Task: estimate the r2SCAN+rVV10 result for Pm-3m MgAg(100) on P21/c La2SiO5(100) (remark: this method failed a lab check: work of separation).
Answer: work of separation W<sub>sep</sub> 0.921 J/m2